Simulation summary

formula & space group & theory & result \\
\hline
Y₂CoIrGa₄ & Amm2 & r2SCAN meta-GGA & density of states at the Fermi level 0.68 per eV per atom \\
Na3Nd2HoSe6 & C2/m & r2SCAN+rVV10 shifted to the HSE06 gap & index of refraction at 589 nm for light polarized perpendicular to the ab-plane 2.43; refractive index n along [010] at λ = 589 nm 2.62; refractive index at 589 nm for light polarized along a 2.62 \\
SrP₄ & P2₁/c & r2SCAN+rVV10 & DOS effective mass m_d* of the conduction band 1.4 m0; effective conduction band density of states (300 K) 4e+19 cm^-3; energy offset of the second conduction band from the first 0.91 eV; effective mass (holes) 0.50 m0; density of states effective mass of holes 0.51 m0; N_v at 300 K 9.1e+18 cm^-3 \\
Mn₅PdS₈ & F4̄3m & r2SCAN meta-GGA & log-log slope of magnetic moment versus volume 0.76; inverse volume compressibility 77.3 GPa \\